An O atom (bonded to 1 In, 1 Ga and 1 Zn; 2.48 Å from the defect) at an O vacancy holding one H (charge -1; as H on metal; the missing O was bonded to 1 In, 1 Ga and 2 Zn; nearest metals Zn at 1.6 Å, Zn at 1.9 Å, Ga at 2.2 Å, In at 2.6 Å and Ga at 3.0 Å) in amorphous InGaZnO4 (cooled at 3 K/ps) was studied in LAK on r2SCAN geometries (remark: such values missed their lab check; a learned potential made the glass; metals trap two of the electrons, and in HSE06 such forms are almost never as stable as charge +1), where its nuclear quadrupole coupling constant C_Q of ¹⁷O equals 4.29 MHz.